Simulation summary

[r2SCAN] amorphous In-Ga oxide (In:Ga = 1:2), O atom (bonded to 2 In and 1 Ga at 1.80 to 2.20 Å), defect-free, quenched sample 7 (remark: such values missed their lab check; a learned potential made the glass): ¹⁷O quadrupolar coupling constant C_Q = 5.39 MHz, asymmetry parameter of the nuclear quadrupole interaction = 0.06
[G0W0@ωB97X-D3(BJ)//ωB97X-D3(BJ)] gaseous CClI3, name: chlorotriiodomethane: binding energy of occupied level 1, counted from the highest, with levels of like energy grouped = 9.4 eV, binding energy of occupied level 2, counted from the highest, with levels of like energy grouped = 9.7 eV, binding energy of occupied level 3, counted from the highest, with levels of like energy grouped = 10.4 eV, binding energy of occupied level 4, counted from the highest, with levels of like energy grouped = 10.6 eV, binding energy of occupied level 5, counted from the highest, with levels of like energy grouped = 11.8 eV, binding energy of occupied level 6, counted from the highest, with levels of like energy grouped = 14.5 eV
[r2SCAN] copper (Cu) [Fm3̄m, no. 225], decohesion at a (111) layer of ruthenium atoms substituting for copper, 1 Ru per 3 primitive in-plane unit cells (planar density 6.03 × 10¹⁴ cm⁻²), electrically neutral cell, fracture plane between layers 2.06 Å apart, Ru inside the crystal before fracture: q_Bader(Ru) = -0.22 e, shortest Ru-Cu interatomic distance = 2.527 Å, Ru magnetic moment = 0.81 μ_B, out-of-plane expansion at the sheet = 0.11 Å
[harmonic transition-state theory on r2SCAN+rVV10//rev-vdW-DF2] decomposition of Co(CH₂CHCH₂)(CO)₃* to Co(CH₂CHCH₂)(CO)₂* + CO* on N(CH₃)₂-covered Co/Si-terminated CoSi(100) at 2.6 N(CH₃)₂/nm², surface cell area 1.56 nm² (remark: the same calculation in rev-vdW-DF2 missed its lab check on clean surfaces' barriers; an adsorbed state may be short-lived; the slab's lower magnetic state isn't used; may be too fast, as any rise to the separated fragments isn't counted): log₁₀ of the forward rate constant kf (s⁻¹) at 200 °C = 10.1, log₁₀ of the forward rate constant kf (s⁻¹) at 300 °C = 10.7, log₁₀ of the forward rate constant kf (s⁻¹) at 400 °C = 11.1
[LAK on r2SCAN geometries] MgZnO2 (Pmc21) with F on 3.12% of the O sites (1.3×10²¹ cm⁻³), ordered alloy, periodic array of neutral dopants, site beside 2 Mg and 2 Zn, at the undoped r2SCAN lattice, site symmetry m, no spin-orbit coupling (remark: the same calculation in HSE06 missed its lab check; another form is close in energy, and other methods may prefer it): theoretical Eg(charged) − Eg(neutral) for the undoped host with as many extra electrons in jellium = -0.011 eV, optical band gap widening (undoped host, same electron concentration, jellium background) = 1.085 eV, m*_opt (undoped host + jellium, same electron concentration) = 0.504 mₑ, unscreened ωp of the jellium-compensated pristine host at equal electron concentration = 1.90 eV
[PBEsol] rhombohedral lanthanum aluminium oxide, diffusion of interstitial fluorine, path: the lowest for long-range travel within one plane, charge +1 (remark: rough, as the host's stress is far from linear; depends on the cell's size; a rival form or path lies close; not checked against measurements): lowest principal component of the activation elastic dipole tensor, transition state minus the orientation average of the ground state (positive if the crystal expands) = -7.7 eV, intermediate principal value of the saddle-point elastic dipole tensor relative to the orientation-averaged ground state (positive = expansive) = 5.0 eV, ΔP_max, largest principal elastic dipole of the transition state after subtracting the orientation-averaged ground-state dipole (positive for dilatation of the crystal) = 6.6 eV
[r2SCAN ΔSCF on r2SCAN+rVV10 geometries] hydroxylated α-Al2O3(0001), with 15.3 bridging OH per nm², C atom (in a molecule with no bond to the surface; bonded to 3 C) of intact adsorbed benzaldehyde, coverage 0.73 per nm² (remark: its lab check passed, but had no case like this; less sure, as electrons probably drifted into a level that the hole pulls down): EB(C 1s) (adsorbate-free surface E_vac = 0, calibrated to one experimental line) = 289.74 eV
[r2SCAN] a-InGaZnO (In:Ga:Zn = 2:1:2), O atom (bonded to 2 In, 1 Ga and 1 Zn; 3.35 Å from the defect) at interstitial H (charge -1; as a hydroxyl; nearest metals Ga at 2.3 Å, Ga at 2.5 Å, Ga at 2.6 Å, Zn at 2.6 Å and In at 2.6 Å) (remark: such values missed their lab check; a learned potential made the glass; metals trap two of the electrons, and in HSE06 such forms are almost never as stable as charge +1; includes a lasting rearrangement of the glass): ¹⁷O quadrupolar coupling constant C_Q = -1.90 MHz, asymmetry parameter of the nuclear quadrupole interaction = 0.55
[PBEsol on HSE06 geometries] 3C-carborundum [F4̄3m, no. 216], substitutional phosphorus on the silicon site neighboring substitutional boron on the carbon site, 3C polytype, charge +1, spin 1/2, about Cs symmetry, nucleus: C with 4 Si at 1.87 to 1.89 Å, 3.15 Å from the atom with the most spin, mean of 2 alike (remark: probably depends on the cell's size): A_iso(¹³C) = 1.40 MHz, axial component b of the carbon-13 hyperfine tensor (A∥ = a + 2b) = 2.47 MHz, local spin population from Voronoi analysis = 0.021 electrons
[HSE06] near-interface V_O plus Cl for SiO₂ on Si(001) (interface model 2), 0.8 angstroms inside the silicon from interface 1 (remark: one site in one model; the passivant doesn't stay bonded at the defect; its rebonding leaves an atom further out short of a bond; its depth differs with its charge): total spin magnetisation in charge state 0 = 1 μ_B, distance from the Cl atom to its nearest bonded neighbor, Si, in the 0 charge state = 2.029 Å, atomic charge of Cl in the intrinsic atomic orbital basis, charge state 0 = -0.28 e, maximum Hirshfeld spin moment on a single atom (Si), charge state 0 = 0.59 μ_B
[HSE06-D3(BJ)//r2SCAN+rVV10] β-Si3N4(10-10) with 4.5 NH2 and 4.5 NH per nm², etch step (*N)SiF3 + H2O(g) → *NH + SiF3(OH)(g) (H2O breaking the last Si-N back bond; once the site has reacted with 2 HF; the site also has a dative bond to *NH2), 1.32 nm² cell (remark: r2SCAN+rVV10 missed its lab check on barriers; a higher saddle may lie on the way; the by-product is still bonded): E(TS) − E(adsorbed products) = 1.30 eV, max(E_later − E_earlier) over all pairs of states on the reaction pathway, desorption included = 1.10 eV
[r2SCAN] amorphous Ga2O3, O atom (bonded to 3 Ga; 2.66 Å from the defect) at an O vacancy holding one H (charge -1; as H on metal; the missing O was bonded to 3 Ga; nearest metals Ga at 1.7 Å, Ga at 1.9 Å, Ga at 2.1 Å, Ga at 3.1 Å and Ga at 3.3 Å) (remark: such values missed their lab check; a learned potential made the glass; metals trap two of the electrons; includes a lasting rearrangement of the glass): ¹⁷O quadrupolar coupling constant C_Q = 6.45 MHz, asymmetry parameter of the nuclear quadrupole interaction = 0.54
[optB88-vdW on rev-vdW-DF2 geometries] diamond(111), with one H on each top C atom, ordered monolayer of the alkene C14H28 (C-H* + R-CH=CH2 → C-CH2CH2R*, R = dodecyl) (remark: not checked against measurements; a small difference, which magnifies errors): energy change per molecule added on taking the packing density from 3.65 to 4.56 per nm² (negative if energy is released) = -2.2 eV, energy change per molecule added on taking the packing density from 4.56 to 5.21 per nm² (negative if energy is released) = -1.5 eV
[PW6B95-D3(BJ)//ωB97X-D3(BJ)] gas-phase abstraction pathway from Sn(CH₃)₄ + O to Sn(CH₂)(CH₃)₃ + OH (remark: the same calculation in ωB97M-V missed its lab check on activation energies): enthalpy barrier at 298 K with respect to the free reactants on the triplet potential energy surface = 6.8 kJ mol⁻¹
[r2SCAN] a-InGaZnO (In:Ga:Zn = 1:3:2), Zn atom (bonded to 4 O; 2.67 Å from the defect) at an O vacancy with one H 2.1 Å away (charge -1; as H on metal; the missing O was bonded to 1 In, 1 Ga and 1 Zn; the metals nearest to the vacant site are Zn at 1.5 Å, Ga at 1.6 Å, In at 2.4 Å, Ga at 3.1 Å and Zn at 3.3 Å) (remark: not checked against measurements; a learned potential made the glass; the structure isn't a minimum in HSE06; metals trap two of the electrons, and in HSE06 such forms are almost never as stable as charge +1; without the cell's charged background, about 0.2 eV higher per unit of positive charge; with the core hole its sign may differ): initial-state contribution to the Zn 1s binding energy shift from the average over Zn atoms in the defect-free film = 0.16 eV, Zn 1s BE shift (initial state only, same atom, defective minus pristine) = 0.12 eV
[r2SCAN] amorphous In-Zn oxide (In:Zn = 1:3), Zn atom (bonded to 4 O; 3.31 Å from the defect) at an O vacancy with one H 3.4 Å away (charge -1; as H on metal; the missing O was bonded to 3 In and 1 Zn; the metals nearest to the vacant site are In at 1.7 Å, Zn at 2.0 Å, Zn at 2.2 Å, Zn at 2.7 Å and Zn at 3.0 Å) (remark: not checked against measurements; a learned potential made the glass; it may ionize in a larger cell; metals trap two of the electrons, and in HSE06 such forms are almost never as stable as charge +1; without the cell's charged background, about 0.2 eV higher per unit of positive charge; with the core hole its sign may differ): initial-state contribution to the Zn 1s binding energy shift from the average over Zn atoms in the defect-free film = -0.12 eV, Zn 1s BE shift (initial state only, same atom, defective minus pristine) = -0.09 eV